crystal & space group & case & functional & reflectance at 589 nm [%] & index of refraction n for 589 nm light & extinction coefficient at 589 nm & index of refraction n for 193 nm light & extinction coefficient at 193 nm \\
\hline
Cr1 La2 Mg1 O6 & R-3, No. 148 & +1.6% (0001) biaxial strain & r2SCAN & 15.07 & 2.235 & 0.249 & 2.263 & 1.135 \\
Ag1 Cs1 F4 & P4/mmm, No. 123 & fixed CsCuF$_{4}$ cell & r2SCAN & 42.31 & 0.565 & 1.212 & 1.321 & 0.049 \\